Simulation summary

| Formula | Symmetry | System | Functional | Remark | C_Q(⁹¹Zr) [MHz] | Quadrupolar asymmetry parameter η_Q | net spin within the atom's Voronoi cell [electrons] | s contribution to the site's PAW-sphere spin magnetisation [electrons] | Local p-channel spin population (PAW-sphere projection) [electrons] | Atomic d spin population ρ_d (PAW sphere) [electrons] |
|---|---|---|---|---|---|---|---|---|---|---|
| monoclinic ZrO2 | P21/c | Au on Zr's site, charge 0, spin 1/2, about C1 symmetry, nucleus: Zr with 7 O at 2.05 to 2.29 Å, 2.12 Å from the atom with the most spin | DFT-HSE06 | this charge is never the stable one | -16.8 | 0.69 | -0.008 | -0.002 | -0.001 | -0.008 |